Calculated properties

Na2VCl5 (C2/m) by HSE06 → theoretical E_g (direct) 3.01 eV
EuTl3 (Pm-3m) by r2SCAN → plasma frequency 6.15 eV, r.m.s. Fermi speed 7.87 ×10⁵ m/s, interconnect figure of merit ρλ 10.9 ×10⁻¹⁶ Ω m²
MgZr7 (Fm-3m) by r2SCAN → average QTAIM charge of Mg 1.39 e, average QTAIM charge of Zr -0.20 e
SrSn3 (P4mm) by r2SCAN → average Bader volume of Sr 20.1 Å^3, average Bader volume of Sn 33.4 Å^3
Be4(P2S6)3 (C2/m) by r2SCAN → r2SCAN gap without SOC 2.02 eV
LiMnF4·H2O (Pnma) by r2SCAN+U → 2p orbital population per F atom (occupied states) 5.7, barycentre of the filled part of the F 2p band referenced to the valence band edge E_v -3.80 eV
ZnGa2Al (P4/mmm) by r2SCAN → density of states at the Fermi energy 0.34 per eV per atom
Fe6Rh5Pt (P2/m) by r2SCAN → density of states at the Fermi energy 0.72 per eV per atom
Zr6B2CS3 (C2/m) by r2SCAN → real part ε_1 of the complex permittivity for 633 nm light 9.4, imaginary part of the dielectric function at 633 nm 8.5
La2GaGe (Amm2) by r2SCAN → d ln μ/d ln V of the magnetic moment μ 0.44, bulk modulus of elasticity 59.6 GPa
C3H7CoNO7 (P212121) by r2SCAN+U+rVV10 → electron DOS mass m_de 15 m0, N_c at room temperature 1.5e+21 cm⁻³, energy of the next same-spin conduction band above the lowest conduction band 0.00 eV, effective mass of holes 22 m0, valence-band density-of-states effective mass 13 m0, valence band effective density of states N_v at room temperature 1.2e+21 cm⁻³
HgGaSeBr (P3m1) by r2SCAN+rVV10 → electron effective mass 0.20 m0